According to r2SCAN meta-GGA, the (110) facet of tetragonal MgAu2 (#139) has an E_vac − EF of 4.37 eV.